cubic Cs3SO4F (space group P-43m, #215) | GGA-PBEsol | mean electronic dielectric constant ε∞ 2.471 | long-wavelength refractive index n∞ averaged over polarisation directions 1.572 | optical anisotropy Δn (ne − no) 0.000
orthorhombic Na2GeBr2Cl2 (space group Cmmm, #65), +3% [010] uniaxial strain, lateral dimensions fixed | HLE16 (remark: doubtful) | mean electronic dielectric constant ε∞ 2.900 | long-wavelength refractive index n∞ averaged over polarisation directions 1.703
LaYGeMoO8 (space group I-4) | r2SCAN+D3(BJ) | mean electronic dielectric constant ε∞ 4.330 | long-wavelength refractive index n∞ averaged over polarisation directions 2.081 | optical anisotropy Δn (ne − no) -0.057
monoclinic Cs3RbAu2P2 (space group Pm, #6), -3% equibiaxial strain in (001) | r2SCAN meta-GGA (remark: doubtful) | mean electronic dielectric constant ε∞ 6.273 | long-wavelength refractive index n∞ averaged over polarisation directions 2.505
hexagonal BaSiTeO6 (space group P-6c2, #188) | DFT-LDA | mean electronic dielectric constant ε∞ 3.396 | long-wavelength refractive index n∞ averaged over polarisation directions 1.843 | optical anisotropy Δn (ne − no) -0.100
triclinic ZnGa2SeSTe2 (space group P1, #1), -1% equibiaxial strain in (100) | GGA-PBEsol (remark: doubtful) | mean electronic dielectric constant ε∞ 9.256 | long-wavelength refractive index n∞ averaged over polarisation directions 3.042
orthorhombic Cs2TlCl3 (space group Immm, #71) | AK13 | mean electronic dielectric constant ε∞ 2.423 | long-wavelength refractive index n∞ averaged over polarisation directions 1.556
rhombohedral Na2PbHgCl6 (space group R3, #146) | DFT-LDA | mean electronic dielectric constant ε∞ 3.932 | long-wavelength refractive index n∞ averaged over polarisation directions 1.983
trigonal CsGaAsH (space group P3m1, #156) | HLE16 | mean electronic dielectric constant ε∞ 6.556 | long-wavelength refractive index n∞ averaged over polarisation directions 2.560
Ba2SrSO6 (space group Fm-3m) | BLYP | mean electronic dielectric constant ε∞ 4.006 | long-wavelength refractive index n∞ averaged over polarisation directions 2.002 | optical anisotropy Δn (ne − no) 0.000
tetragonal Al2TeSe4 (space group I4/m, #87) | r2SCAN meta-GGA | mean electronic dielectric constant ε∞ 7.577 | long-wavelength refractive index n∞ averaged over polarisation directions 2.753
tetragonal NaCuC2 (space group P4/mmm, #123), +2% equibiaxial strain in (110) | r2SCAN meta-GGA (remark: doubtful) | mean electronic dielectric constant ε∞ 4.339 | long-wavelength refractive index n∞ averaged over polarisation directions 2.083